{"formula": "amorphous SiO2 surface with OH at an areal density of 4.1 nm⁻²", "case": "Si atom (in C3H9O3Si; bonded to 3 O, and to O of the surface) of the adsorbed product of the step O-H* + SiPh(OMe)3 → O-Si(OMe)3* + C6H6, at a coverage of 0.69/nm²", "xc": "r2SCAN ΔSCF on r2SCAN+rVV10 geometries", "remark": "not checked against measurements; one small patch, and a learned potential made the glass; the surface is metastable, as it has a lower form; the product may have lower forms", "core-level Si 2p3/2 binding-energy shift (relative to Si bonded to 3 O and C in gaseous SiPh(OMe)3) [eV]": 1.14, "initial-state part of the Si 2p3/2 shift (relative to Si bonded to 3 O and C in gaseous SiPh(OMe)3) [eV]": 1.41, "final-state (screening) part of the Si 2p3/2 shift (relative to Si bonded to 3 O and C in gaseous SiPh(OMe)3) [eV]": -0.27}
{"formula": "pristine α-Al2O3(0001)", "case": "Si atom (in SiH3; bonded to 3 H, and to O of the surface) of reacted SiH4 (split into SiH3 (on Al and O) and H (on Al)), at a coverage of 0.73/nm²", "xc": "r2SCAN ΔSCF on r2SCAN+rVV10 geometries", "remark": "not checked against measurements; other products may be lower", "Si 2p3/2 chemical shift referenced to the silicon atom bonded to 4 H in the free SiH4 molecule [eV]": -0.02, "Si 2p3/2 initial-state shift vs. Si bound to 4 H in SiH4(g) [eV]": 1.40, "final-state term of ΔBE(Si 2p3/2) vs. gas-phase SiH4 (reference Si bonded to 4 H) [eV]": -1.42}